Within DFT (PBE), a neutral missing Sn atom in ordered Si0.5Ge0.25Sn0.25 (space group P3m1) (36 atoms/cell) is found to have an average outward relaxation of the first-neighbor shell around the defect of -0.510 Å and a maximum host-atom displacement of 0.661 Å.